DFT results

Within r²SCAN, Au12Pd3Mg (P4/mmm) is found to have an ε2^inter(0.5 eV) of 44, an ε2^inter(0.75 eV) of 22, an ε2^inter(1 eV) of 17, an ε2^inter(1.25 eV) of 16, an ε2^inter(1.5 eV) of 13 and an ε2^inter(2 eV) of 10. Within r²SCAN, ScMg2CBi (P4/mmm) is found to have an ε2^inter(3 eV) of 14 and an ε2^inter(5 eV) of 9.0. Within r2SCAN+rVV10, Ti2AsTe2 (R-3m) is found to have an ε2^inter(3 eV) of 16 and an ε2^inter(5 eV) of 6.5. Ir2La (Fd-3m) was studied in r²SCAN, where its ε2^inter(3 eV) equals 15 and its ε2^inter(5 eV) equals 11. Zr (Ibam) was studied in r²SCAN, where its ε2^inter(0.5 eV) equals 67, its ε2^inter(0.75 eV) equals 49, its ε2^inter(1 eV) equals 40, its ε2^inter(1.25 eV) equals 36, its ε2^inter(1.5 eV) equals 35 and its ε2^inter(2 eV) equals 29. Within r²SCAN, ZnCo3Ti4 (Pmmm) is found to have an ε2^inter(0.5 eV) of 73, an ε2^inter(0.75 eV) of 34, an ε2^inter(1 eV) of 23, an ε2^inter(1.25 eV) of 19, an ε2^inter(1.5 eV) of 18 and an ε2^inter(2 eV) of 19. Ir2YSi (I41/amd) was studied in r²SCAN, where its ε2^inter(3 eV) equals 15 and its ε2^inter(5 eV) equals 8.2. CaAuGa3 (I4mm) was studied in r²SCAN, where its ε2^inter(3 eV) equals 17 and its ε2^inter(5 eV) equals 5.0. Within r²SCAN, PtCo3 (Cmmm) is found to have an ε2^inter(3 eV) of 16 and an ε2^inter(5 eV) of 6.1. In3PdCa3Si2 (P-62m) was studied in r²SCAN, where its ε2^inter(0.5 eV) equals 10, its ε2^inter(0.75 eV) equals 19, its ε2^inter(1 eV) equals 22, its ε2^inter(1.25 eV) equals 30, its ε2^inter(1.5 eV) equals 28 and its ε2^inter(2 eV) equals 26. BaAgZnSn2 (I-4m2) was studied in r²SCAN, where its ε2^inter(3 eV) equals 14 and its ε2^inter(5 eV) equals 5.9. Within r²SCAN, SnRhBa (P21/c) is found to have an ε2^inter(0.5 eV) of 46, an ε2^inter(0.75 eV) of 31, an ε2^inter(1 eV) of 19, an ε2^inter(1.25 eV) of 16, an ε2^inter(1.5 eV) of 18 and an ε2^inter(2 eV) of 12. Within r²SCAN, Zn7Cu5Mg (Imm2) is found to have an ε2^inter(0.5 eV) of 72, an ε2^inter(0.75 eV) of 86, an ε2^inter(1 eV) of 72, an ε2^inter(1.25 eV) of 55, an ε2^inter(1.5 eV) of 46 and an ε2^inter(2 eV) of 23. Within r²SCAN, MgY4Se5 (I4/m) is found to have an ε2^inter(0.5 eV) of 60, an ε2^inter(0.75 eV) of 33, an ε2^inter(1 eV) of 16, an ε2^inter(1.25 eV) of 8.0, an ε2^inter(1.5 eV) of 5.9 and an ε2^inter(2 eV) of 3.2. Within r2SCAN+U+rVV10, CoK2Br2Cl4 (C2/m) is found to have an ε2^inter(0.5 eV) of 2.4, an ε2^inter(0.75 eV) of 8.2, an ε2^inter(1 eV) of 11, an ε2^inter(1.25 eV) of 6.3, an ε2^inter(1.5 eV) of 2.1 and an ε2^inter(2 eV) of 0.90. Within r²SCAN, Rh5IrPt2 (I4/mmm) is found to have an ε2^inter(0.5 eV) of 244, an ε2^inter(0.75 eV) of 102, an ε2^inter(1 eV) of 66, an ε2^inter(1.25 eV) of 50, an ε2^inter(1.5 eV) of 42 and an ε2^inter(2 eV) of 29. Ga5PtSc6 (Cmmm) was studied in r²SCAN, where its ε2^inter(3 eV) equals 15 and its ε2^inter(5 eV) equals 10. Within r²SCAN, HfNiPtZn (I-4m2) is found to have an ε2^inter(3 eV) of 16 and an ε2^inter(5 eV) of 13. Within r²SCAN, Cu10Ni2Y (Fmmm) is found to have an ε2^inter(3 eV) of 11 and an ε2^inter(5 eV) of 4.9. SnCuSbS4 (Imma) was studied in r²SCAN, where its ε2^inter(0.5 eV) equals 0.21, its ε2^inter(0.75 eV) equals 3.0, its ε2^inter(1 eV) equals 5.5, its ε2^inter(1.25 eV) equals 8.2, its ε2^inter(1.5 eV) equals 5.1 and its ε2^inter(2 eV) equals 3.5. Y5Se2S5 (C2/m) was studied in r²SCAN, where its ε2^inter(3 eV) equals 0.97 and its ε2^inter(5 eV) equals 8.3. Hf3Co2Ir (P4/mmm) was studied in r²SCAN, where its ε2^inter(3 eV) equals 16 and its ε2^inter(5 eV) equals 13. PtPd9Ti2 (P4/mmm) was studied in r²SCAN, where its ε2^inter(3 eV) equals 20 and its ε2^inter(5 eV) equals 5.6. Ni2SrP4 (Fddd) was studied in r²SCAN, where its ε2^inter(0.5 eV) equals 37, its ε2^inter(0.75 eV) equals 23, its ε2^inter(1 eV) equals 19, its ε2^inter(1.25 eV) equals 14, its ε2^inter(1.5 eV) equals 12 and its ε2^inter(2 eV) equals 12. Within r²SCAN, Al3YGe3 (R-3) is found to have an ε2^inter(0.5 eV) of 1.6, an ε2^inter(0.75 eV) of 1.3, an ε2^inter(1 eV) of 5.8, an ε2^inter(1.25 eV) of 11, an ε2^inter(1.5 eV) of 19 and an ε2^inter(2 eV) of 14. YbNi2Ge (P63/mmc) was studied in r²SCAN, where its ε2^inter(0.5 eV) equals 107, its ε2^inter(0.75 eV) equals 44, its ε2^inter(1 eV) equals 17, its ε2^inter(1.25 eV) equals 17, its ε2^inter(1.5 eV) equals 14 and its ε2^inter(2 eV) equals 8.8. La2PtO4 (I4/mmm) was studied in r²SCAN, where its ε2^inter(0.5 eV) equals 0.01, its ε2^inter(0.75 eV) equals 0.00, its ε2^inter(1 eV) equals 0.00, its ε2^inter(1.25 eV) equals 0.01, its ε2^inter(1.5 eV) equals 0.18 and its ε2^inter(2 eV) equals 1.1. Fe2Co (P-3m1) was studied in r²SCAN, where its ε2^inter(0.5 eV) equals 24, its ε2^inter(0.75 eV) equals 35, its ε2^inter(1 eV) equals 28, its ε2^inter(1.25 eV) equals 23, its ε2^inter(1.5 eV) equals 22 and its ε2^inter(2 eV) equals 20. Ga3Ir4MgLa2 (P-4m2) was studied in r²SCAN, where its ε2^inter(3 eV) equals 16 and its ε2^inter(5 eV) equals 6.6. Within r²SCAN, Nb4TaSr2O9 (P4/mmm) is found to have an ε2^inter(0.5 eV) of 1.1, an ε2^inter(0.75 eV) of 3.2, an ε2^inter(1 eV) of 6.2, an ε2^inter(1.25 eV) of 11, an ε2^inter(1.5 eV) of 14 and an ε2^inter(2 eV) of 7.8. Within r²SCAN, Al2Pd5U (I4/mmm) is found to have an ε2^inter(3 eV) of 16 and an ε2^inter(5 eV) of 9.4. Within r²SCAN, IrLuBa2O6 (Fm-3m) is found to have an ε2^inter(0.5 eV) of 1.9, an ε2^inter(0.75 eV) of 0.30, an ε2^inter(1 eV) of 0.05, an ε2^inter(1.25 eV) of 0.00, an ε2^inter(1.5 eV) of 0.00 and an ε2^inter(2 eV) of 0.73.